Simulation summary

Crystal; Symmetry; Functional; Smallest vertical gap relative to the band gap Eg, both from DD-r2SCANH [eV]
Al2Ag2TeS3; C2, no. 5; DD-r²SCANH with spin-orbit coupling; 0.06
calcite-type indium orthoborate; -; DD-r²SCANH with spin-orbit coupling; 0.51
La3IrO6; R-3; DD-r²SCANH with spin-orbit coupling; 0.03
vacancy-ordered double perovskite Cs2TeCl6; Fm-3m; DD-r²SCANH with spin-orbit coupling; 0.20